Computed values

amorphous InGaZnO4, In atom (bonded to 6 O; 3.76 Å from the defect) at interstitial H (charge -1; as a hydroxyl; nearest metals In at 2.6 Å, Zn at 2.6 Å, Ga at 2.7 Å, Ga at 2.8 Å and In at 3.0 Å) by HSE06 on r²SCAN geometries (remark: such values missed their lab check, which had only other elements; a learned potential made the glass; metals trap two of the electrons, and in HSE06 such forms are almost never as stable as charge +1; includes a lasting rearrangement of the glass; the sign means little, as η is near 1) -> ¹¹⁵In quadrupolar coupling constant C_Q -142 MHz